Calculated properties

Compound; Symmetry; System; Theory; Remark; Result
magnesium interstitial in amorphous Ru72B28; -; seeded in the largest open-volume sites and relaxed, site-averaged; r2SCAN meta-GGA; "this method missed its lab check; a learned potential made the glass; other atoms move most in some hops; single hops understate the barrier to diffusion"; barrier of the easiest single hop 2.04 eV
(111) face of β-PbF2; -; ligand transfer F* + HCl → Cl* + HF, which hands Cl to a top Pb atom (originally bonded to 7 F), surface unit cell of 1.35 nm²; rev-vdW-DF2//r2SCAN+rVV10; "r2SCAN+rVV10 missed its lab check on barriers; a higher saddle may lie on the way; no saddle was found; other bonds change too"; overall barrier (largest rise from any state to a later one, desorption included) 0.65 eV
amorphous Ti38B25N37 with one Ti atom replaced by Pt; -; site average; RPBE on r2SCAN geometries; "not checked against measurements; a learned potential made the glass"; substitution energy (against bulk Pt and bulk Ti) 2.72 eV
the reaction Ir(MeCp)(cod)* → Ir(MeCp)* + cod* on Ir(111) precovered with 0.6 (MeCp) per nm²; -; 1.61 nm² cell, cod: 1,5-cyclooctadiene; harmonic transition-state theory on rev-vdW-DF2; "this method missed its lab check on clean surfaces' barriers; DFT didn't follow the whole path; may be too fast, as any rise to the separated fragments isn't counted"; "log10 of the forward rate constant in s⁻¹ (200 °C) -5.6; log10 of the forward rate constant in s⁻¹ (300 °C) -2.3; log10 of the forward rate constant in s⁻¹ (400 °C) 0.0; log10 of the reaction probability per collision from the gas (300 °C, if the layer doesn't block it) -9.9"
monoclinic ZrO2; P21/c; Cl on O's site next to Sc on Zr's site, charge +2, at a 3-fold site of O, C1 symmetry; RPBE at r2SCAN's lattice; -; bond length Cl-O (at the defect) 1.774 Å
gas-phase ion-pair formation e⁻ + La(NH2)(NMe2)2 → La(NMe2)2⁺ + NH2⁻ + e⁻; -; -; r2SCAN-D4//ωB97X-D3(BJ); not checked against measurements; thermochemical threshold energy at 0 K 7.84 eV
SiHCl2 adsorbed on Si-terminated tetragonal WSi2(112) precovered with 6.4 Br per nm²; -; 1.24 nm² cell; RPBE//rev-vdW-DF2; "the same calculation in rev-vdW-DF2 missed its lab check on clean surfaces; the surface itself rearranges; the layer rearranges into a higher form than its reference, and a lower one may exist; an adsorbed state may be short-lived; the layer has a lower arrangement that the search missed"; change in adsorption energy from the clean surface (positive if weaker) 1.90 eV
the second transition state in the aqueous oxidation of the Si-Ge bond of SiH(GeH3)(OH)-GeH3 (a cluster model of SiGe) by H2O2 with F⁻; -; "3 further explicit waters, etchant at 1 mol/L, its parts already together, multistep oxidation; at this point: Ge-O forms, Si-Ge breaks, O-O breaks and 2 H transfers"; B3LYP-D4/C-PCM; -; "Si-Ge distance (bond to the leaving group) 2.563 Å; magnitude of the imaginary frequency 379 cm-1"
amorphous InGaZnO_x (In/Ga/Zn molar ratio 1/1/4); -; "O atom (bonded to 2 In and 2 Zn; 3.60 Å from the defect) at interstitial H (charge -1; as H on metal; nearest metals Zn at 1.9 Å, In at 1.9 Å, Zn at 2.2 Å, Zn at 2.5 Å and Zn at 3.2 Å)"; r2SCAN meta-GGA; "not checked against measurements; a learned potential made the glass; usually not the lowest form at this charge; includes a lasting rearrangement of the glass; without the cell's charged background, about 0.2 eV higher per unit of positive charge; with the core hole its sign may differ"; "initial-state O 1s binding-energy shift (relative to its element's mean in the defect-free film) -0.40 eV; initial-state O 1s binding-energy shift (relative to the same atom without the defect) -0.05 eV"
quartz (silicon dioxide); P3221; gallium–copper defect pair (Ga_Si–Cu_i), charge -1, spin 1/2, about C1 symmetry, nucleus: O with 2 Si at 1.62 Å, 3.0 Å from the atom with the most spin; r2SCAN on HSE06 geometries; "this charge is never the stable one; in a test radical the isotropic part was over 25% off the all-electron value"; "isotropic ¹⁷O hyperfine coupling a -19.0 MHz; axial ¹⁷O hyperfine coupling b (A∥ = a + 2b) -2.02 MHz"
HfO2; Pca21; F on O's site next to La on Hf's site, charge -1, spin 1/2, on the O site with 3 Hf at a mean 2.10 Å, about C1 symmetry, nucleus: Hf with 7 O at 2.05 to 2.25 Å, 3.14 Å from the atom with the most spin; HSE06 hybrid DFT; "this charge is never the stable one; the electron may be partly the host's own"; "net spin on the atom (in its Voronoi cell) 0.222 electrons; net s spin on the atom (in its PAW sphere) 0.001 electrons; net p spin on the atom (in its PAW sphere) 0.004 electrons; net d spin on the atom (in its PAW sphere) 0.171 electrons"
N vacancy close to the Si3N4/Al0.25Ga0.75N interface for the two polar orientations of Al0.25Ga0.75N; -; 0.8 Å into the Al0.25Ga0.75N from interface 2, the N face, (000-1), of Al0.25Ga0.75N against Si3N4, total charge +1, reaction: the N vacancy + H2 → 2 H on its cations; HSE06 hybrid DFT; "one path at one site in one model; the H2 is bound to the site; a doubtful saddle; no saddle lies above both ends; more than one step, with one saddle converged; the path dips below its end; not checked against measurements"; reverse barrier 1.29 eV
m-ZrO2 (-111) slab in vacuum (P21/c, 6 cation layers); -; unpassivated slab, 2×1 in-plane supercell, 1 Si in place of Zr per 89 Å², dopants in the second cation plane; r2SCAN+rVV10; not checked against measurements; "mean change on doping in the bond vectors of cation layer 1 (counted from the face near the dopants) 0.15 Å; mean change on doping in the bond vectors of cation layer 2 (counted from the face near the dopants) 0.22 Å; mean change on doping in the bond vectors of cation layer 3 (counted from the face near the dopants) 0.05 Å; mean change on doping in the bond vectors of cation layer 4 (counted from the face near the dopants) 0.02 Å; mean change on doping in the bond vectors of cation layer 5 (counted from the face near the dopants) 0.01 Å; mean change on doping in the bond vectors of cation layer 6 (counted from the face near the dopants) 0.01 Å"
anatase TiO2; I41/amd; Co on Ti's site, net spin 4 μB at charge -1 and 3 μB at charge -2; r2SCAN meta-GGA; "a real capture probably passes through an excited state; the host also self-traps holes; from an extrapolated curve; such barriers missed their lab check, and real ones can be far lower"; classical capture barrier from the configuration-coordinate curves (hole capture at charge -2) 0.52 eV
cleavage of CH3CHCHC* into CH3CCHC* and H* on the Al/Cu-terminated (101) surface of θ-phase CuAl2; -; -; harmonic transition-state theory on optB88-vdW//rev-vdW-DF2; "the same calculation in rev-vdW-DF2 missed its lab check on barriers; the surface itself rearranges"; "log10 of the forward rate constant in s⁻¹ (200 °C) 3.5; log10 of the forward rate constant in s⁻¹ (300 °C) 5.3; log10 of the forward rate constant in s⁻¹ (400 °C) 6.5; log10 of the backward rate constant in s⁻¹ (300 °C, per site at unit coverages) 4.4"
NbAl3 (niobium trialuminide); I4/mmm; D0₂₂ type, tensile loading along [100] superimposed on 4 GPa hydrostatic pressure held fixed, remaining stresses relaxed, stress and strain referred to the pressurized reference state; r2SCAN meta-GGA; past the first instability in r2SCAN; "volume change (at 15% tensile strain) 8.3 %; volume change (at 16.2% tensile strain) 8.6 %; volume change (at 17.5% tensile strain) 7.0 %"
solid Zr2(thd)2(OiPr)6; -; molecular crystal, space group P-1, 1 formula unit per primitive cell, an ordered model of a disordered crystal; PBE0-D4//rev-vdW-DF2; "the same calculation in rev-vdW-DF2 missed its lab check on differences between like compounds; melting and decomposition are ignored; this method overstates metal-organics' vapor pressures, on average over tenfold; a very soft mode may overstate the entropy and pressure"; "log10 of the vapor pressure in Pa (175 °C) 4.4; log10 of the vapor pressure in Pa (225 °C) 6.2; log10 of the vapor pressure in Pa (275 °C) 7.7"
the sublimation 1/2 Ta2(C3H9NSi)2(NMe2)6(s) → TaC9H27N4Si(g) (C3H9NSi has SMILES C[Si](C)(C)[N-2]); -; molecular crystal, space group P-1, 6 formula units per primitive cell; r2SCAN-D4//rev-vdW-DF2; the same calculation in rev-vdW-DF2 missed its lab check on differences between like compounds; "static sublimation energy (no vibrations) 123.9 kJ/mol; sublimation enthalpy at 298 K (estimated as the static energy minus 2RT) 119.0 kJ/mol"
amorphous InGaZnO_x (In/Ga/Zn molar ratio 1/3/2); -; "O atom (bonded to 3 Ga; 2.86 Å from the defect) at an O vacancy with one H 2.2 Å away (charge -1; as H on metal; the missing O was bonded to 3 Ga; the metals nearest to the vacant site are Ga at 1.6 Å, Ga at 1.6 Å, Ga at 2.5 Å, Ga at 3.2 Å and Ga at 3.3 Å)"; r2SCAN meta-GGA; "not checked against measurements; a learned potential made the glass; metals trap two of the electrons, and in HSE06 such forms are almost never as stable as charge +1; without the cell's charged background, about 0.2 eV higher per unit of positive charge; with the core hole its sign may differ"; "initial-state O 1s binding-energy shift (relative to its element's mean in the defect-free film) 0.26 eV; initial-state O 1s binding-energy shift (relative to the same atom without the defect) -0.31 eV"
lone Ca adatom on a suspended 1H-MoS2 sheet, one layer thick, with a 21.8° tilt boundary of pentagons and heptagons with Mo-Mo bonds; -; -; r2SCAN+rVV10; "not checked against measurements; the saddle is unconfirmed"; barrier to pass through the sheet from where it lands 5.38 eV
the reaction CHCN* → CH* + CN* on Al/Cu-terminated η2-CuAl(001) (axes b < c < a); -; -; harmonic transition-state theory on r2SCAN+rVV10//rev-vdW-DF2; the same calculation in rev-vdW-DF2 missed its lab check on barriers; "log10 of the forward rate constant in s⁻¹ (200 °C) -9.1; log10 of the forward rate constant in s⁻¹ (300 °C) -5.1; log10 of the forward rate constant in s⁻¹ (400 °C) -2.3; log10 of the backward rate constant in s⁻¹ (300 °C, per site at unit coverages) -1.0"
CH4 adsorbed on the ScSi (010) face terminated by scandium and silicon (c axis shortest, b axis longest); -; -; r2SCAN+rVV10//rev-vdW-DF2; the same calculation in rev-vdW-DF2 missed its lab check on binding energies; "harmonic free energy of adsorption at 10 Pa (200 °C) 0.61 eV; harmonic free energy of adsorption at 10 Pa (300 °C) 0.78 eV; harmonic free energy of adsorption at 10 Pa (400 °C) 0.95 eV"
zero-bias (short-circuit) wurtzite GaN(0001) capacitor with two SrO-terminated SrVO3(001) contacts; -; film thickness 8 cation planes, cubic perovskite SrVO3 electrodes strained to the film, sharp interfaces, single domain; PBEsol on r2SCAN+rVV10 geometries; "the same calculation in HSE06 missed its lab check; an electrode reconstructed; sensitive to spin; carriers spilled into the film in r2SCAN+rVV10, so barriers and fields reflect a pinned band edge, not the interface; in GaN, electron barriers came out too high and hole barriers too low"; "electron barrier (interface that the polarization points away from) 2.21 eV; electron barrier (interface that the polarization points toward) -0.55 eV; hole barrier (interface that the polarization points away from) -0.31 eV; hole barrier (interface that the polarization points toward) 2.45 eV"
bare (111) facet of bixbyite-structured Y2O3; -; ligand transfer O* + SO2Cl2 → O-SO2Cl* + Cl*, which hands Cl to a top Y atom (originally bonded to 5 O), surface unit cell of 1.94 nm²; RPBE//r2SCAN+rVV10; "not checked against measurements; the ligand ends on another atom"; reaction energy (from the separated reactants to the product, at the best site found) -3.11 eV
acidic hydrolysis of the SiC or SiCO cluster model SiF3-CH2CH2SiH3 at its Si–C bond by H3O⁺ in the aqueous phase; -; microsolvated by 3 extra waters, 1 mol/L etchant, associative route; PBE0-D3(BJ)/SMD//B3LYP-D4; "this method missed its lab check; probably too high, as the hydronium must stay beside the bond"; "Gibbs energy barrier at 25 °C (largest rise from the reactants or any minimum reached first) 175.3 kJ/mol; log10 of the Eyring rate per bond in s⁻¹ (25 °C, 1 mol/L of etchant) -17.9"
ordered Hf0.5Zr0.5O2; Pc; rhodium substitutional on hafnium (Rh_Hf), polar orthorhombic phase, Hf and Zr in alternate (001) planes, charge +1, spin 1, about C1 symmetry, nucleus: O with 1 Rh at 2.04 Å, 2 Zr at 2.14 to 2.27 Å and 1 Hf at 2.40 Å, 2.04 Å from the atom with the most spin; HSE06 hybrid DFT; -; "principal ¹⁷O hyperfine value (smallest in size) -1.29 MHz; principal ¹⁷O hyperfine value (middle in size) -2.34 MHz; principal ¹⁷O hyperfine value (largest in size) -23.2 MHz; core-polarization part of the isotropic ¹⁷O hyperfine coupling 5.28 MHz"
gaseous Si(vinyl)F; -; name: fluoro(vinyl)silicon; binary-encounter-Bethe (BEB) theory on G0W0 levels//ωB97X-D3(BJ); not checked against measurements; electron energy at the peak of the ionization cross section 74 eV
amorphous InGaZnO_x (In/Ga/Zn molar ratio 3/2/1); -; "O atom (bonded to 1 In and 2 Ga; 2.77 Å from the defect) at an O vacancy (charge 0; the missing O was bonded to 3 In and 1 Ga; nearest metals Ga at 1.6 Å, In at 2.0 Å, In at 2.6 Å, In at 2.6 Å and In at 3.6 Å)"; HSE06 on r2SCAN geometries; "such values missed their lab check; a learned potential made the glass"; quadrupole coupling C_Q of ¹⁷O 5.72 MHz
amorphous In-Ga-Zn oxide (In:Ga:Zn = 5:1:3); -; "Zn atom (bonded to 4 O; 2.74 Å from the defect) at interstitial H (charge -1; as a hydroxyl; nearest metals Zn at 2.3 Å, Zn at 2.4 Å, In at 2.5 Å, Zn at 2.7 Å and Ga at 2.8 Å)"; r2SCAN meta-GGA; "such values missed their lab check; a learned potential made the glass; the structure isn't a minimum in HSE06; it may ionize in a larger cell; metals trap two of the electrons, and in HSE06 such forms are almost never as stable as charge +1; includes a lasting rearrangement of the glass"; "quadrupole coupling C_Q of ⁶⁷Zn -22.0 MHz; field-gradient asymmetry η 0.45"
CuAlP2Se6 monolayer, CuInP2S6 structure type; -; uniform switching path, fixed lattice constants; r2SCAN meta-GGA; not checked against measurements; switching barrier 102.32 meV per 10-atom cell
β-Si3N4; P63/m; Hg on Si's site, charge -3, spin 1/2, about Cs symmetry, nucleus: N with 2 Si at 1.64 Å and 1 Hg at 2.42 Å, 2.42 Å from the atom with the most spin, mean of 2 alike; PBEsol on HSE06 geometries; this charge is never the stable one; "isotropic ¹⁴N hyperfine coupling a 4.09 MHz; axial ¹⁴N hyperfine coupling b (A∥ = a + 2b) 1.94 MHz; quadrupole coupling eQVzz/h of ¹⁴N -1.58 MHz; net spin on the atom (in its Voronoi cell) 0.039 electrons"
missing oxygen atom in amorphous In-Ga-Zn oxide with In, Ga and Zn in the atomic ratio 2:3:1; -; structure 4, 174 atoms per cell; HSE06 (relaxed in HSE06) + transition-state theory with r2SCAN prefactors; "a learned potential made the glass; not checked against measurements; corrected for the glass's own relaxation"; log10 of the diffusivity's Arrhenius prefactor in cm²/s (charge +2, 100 to 400 °C) -0.9